Computed values

HfZrSi2 (P4/mmm), +2% uniaxial strain along [100] | SevenNet-l3i5 (machine-learned potential) | strain energy 1.184 meV per atom | applied uniaxial stress (σ > 0 for tension) 0.992 GPa
L12 TiPd3 (Pm-3m), -2% biaxial strain in the (111) plane | MEAM (force field) | strain energy 11.96 meV per atom | average in-plane stress (tensile positive) -6.770 GPa
A15 V3Ge (Pm-3n), +1% uniaxial strain along [110] | PET-OMAD-S (machine-learned potential) | strain energy 0.702 meV per atom | applied uniaxial stress (σ > 0 for tension) 1.747 GPa
In2Te (Fmm2), +5.4% shear strain between [100] and [010] | PET-MAD-S 1.6 (machine-learned potential) | strain energy 6.560 meV per atom | shear stress component 1.157 GPa
Ag2Te2Se (C2/m), -1.5% biaxial strain in the (001) plane | r²SCAN (remark: doubtful) | strain energy 1.780 meV per atom
InAu2Sb (P4/mmm), +1% uniaxial strain along [100] | LDA (remark: doubtful: the k-mesh, or the interpolation on it, may be too coarse) | strain energy 0.100 meV per atom | applied uniaxial stress (σ > 0 for tension) -0.129 GPa
TiMo4Al (C2/m), -0.75% uniaxial strain along [001] | PET-OMat-S (machine-learned potential) | strain energy 0.654 meV per atom | applied uniaxial stress (σ > 0 for tension) -1.780 GPa
In5SnSb2AsTe (P1), +2% biaxial strain in the (001) plane | PET-OMat-S+D3(BJ) (machine-learned potential) | strain energy 4.628 meV per atom | average in-plane stress (tensile positive) 1.106 GPa
ZrMo3S8 (Imm2), -2% biaxial strain in the (010) plane | GFN1-xTB (tight binding) (remark: doubtful: it relaxed to a cell whose proportions differ from the given one's by over 8%) | strain energy 8.287 meV per atom | average in-plane stress (tensile positive) -3.687 GPa
MgHg3Se4 (Pc), -1% uniaxial strain along [001] | r²SCAN | strain energy 0.377 meV per atom | applied uniaxial stress (σ > 0 for tension) -0.406 GPa
GaIn5As3Sb3 (Pmm2), +1.2% uniaxial strain along [100] | PBEsol | strain energy 0.880 meV per atom | applied uniaxial stress (σ > 0 for tension) 0.787 GPa
zirconium pentatelluride (ZrTe5) (Cmcm), -1% biaxial strain in the (001) plane | MACE-MPA-0+D3(BJ) (machine-learned potential) | strain energy 1.208 meV per atom | average in-plane stress (tensile positive) -0.605 GPa
cubic BaZrO3 (Pm-3m), -3% biaxial strain in the (110) plane, other dimensions held | SevenNet-l3i5+D3(BJ) (machine-learned potential) | strain energy 33.46 meV per atom | average in-plane stress (tensile positive) -12.64 GPa
PrFeSiGe (Amm2), -3% uniaxial strain along [001] | MACE-MPA-0 (machine-learned potential) | strain energy 6.754 meV per atom | applied uniaxial stress (σ > 0 for tension) -3.999 GPa
InGa3AlSb5 (Cm), -1.5% uniaxial strain along [1-100] | LDA | strain energy 1.623 meV per atom | applied uniaxial stress (σ > 0 for tension) -1.183 GPa
In6AlP5Sb2 (R3m), +2.4% biaxial strain in the (0001) plane | MS-B86bl | strain energy 11.26 meV per atom | average in-plane stress (tensile positive) 2.591 GPa